formula; case; theory; mean bond length d_av of Al away from the domain wall [angstrom]; mean bond length d_av of Lu away from the domain wall [angstrom]; average bond length of Al at the domain wall [angstrom]; average bond length of Lu at the domain wall [angstrom]
180° DW on (11-20) in wurtzite-type Al0.583Lu0.417N; armchair IDB, one random alloy configuration, 240 sites; r2SCAN+rVV10; 1.931; 2.192; 1.925; 2.207